At the HSE06 with a spin-orbit shift level, BiClTe/HfS₃ bilayer shows a theoretical energy gap of HfS₃ of 1.937 eV and a theoretical energy gap of BiClTe of 1.337 eV.
According to r²SCAN, ZrIr4Ga3 [P4/mmm] has a size of the Ir NMR quadrupolar coupling C_Q of 208 MHz and a highest zero-field quadrupole resonance frequency of the Ir nuclei of 109 MHz.